Calculated properties

SbBP2 in P3m1, #156 by PBEsol (remark: without LO-TO splitting) => highest zone-center phonon frequency 793 cm-1
TaIrCo2 in P4/mmm, #123 by PBEsol (remark: without LO-TO splitting) => highest zone-center phonon frequency 246 cm-1
Al2CTe in R3m, #160, [1-100]–[0001] shear strain: +3% by rev-vdW-DF2 (remark: without LO-TO splitting) => highest zone-center phonon frequency 677 cm-1
CdCuO2 in P4/mmm, #123 by PBEsol (remark: without LO-TO splitting) => highest zone-center phonon frequency 499 cm-1
Ru4GeSi3 in R3 by PBEsol (remark: without LO-TO splitting) => highest zone-center phonon frequency 435 cm-1
In2TeSe, two-dimensional structure by PET-OMat-S (machine-learned potential) (remark: without LO-TO splitting) => highest zone-center phonon frequency 202 cm-1
ZnSiN2 in P3m1, #156, biaxially strained by +3.6% in the (0001) plane, cell otherwise fixed by LDA (remark: without LO-TO splitting) => highest zone-center phonon frequency 966 cm-1
Pb2HfTiO6 in Pmm2, #25 by r²SCAN (remark: without LO-TO splitting) => highest zone-center phonon frequency 729 cm-1
TaNbMn2Ru4 in R-3m, #166 by MACE-MPA-0 (machine-learned potential) (remark: without LO-TO splitting) => highest zone-center phonon frequency 228 cm-1
Mg2GeSiO6 in R3, #146 by SevenNet-0 (machine-learned potential) (remark: without LO-TO splitting) => highest zone-center phonon frequency 725 cm-1
Zn4Se3S in Pm-3m, #221 by PBE (remark: without LO-TO splitting) => highest zone-center phonon frequency 177 cm-1
ScInN2 in R-3m, #166, -1.5% axial strain in the [0001] direction by PBE (remark: without LO-TO splitting) => highest zone-center phonon frequency 570 cm-1